Calculated properties

DFT-r2SCAN gives Sr₄Cu₆F₁₉ (strontium copper fluoride) in I23 a Cu–F nearest-neighbor distance of 1.91 Å and a Sr–F nearest-neighbor distance of 2.53 Å. r2SCAN+rVV10 gives KTl₂VS₄ (potassium thallium vanadium sulfide) in Pmn2₁ a V–S nearest-neighbor distance of 2.13 Å, a Tl–S nearest-neighbor distance of 2.78 Å and a K–S nearest-neighbor distance of 3.03 Å. r2SCAN+rVV10 gives Tl₂CdSiTe₄ in I4̄2m a Si–Te nearest-neighbor distance of 2.55 Å, a Cd–Te nearest-neighbor distance of 2.85 Å and a Tl–Te nearest-neighbor distance of 3.49 Å. DFT-r2SCAN predicts that the Y-Fe compound Y₃Fe in Cmcm has an Y–Fe nearest-neighbor distance of 2.87 Å.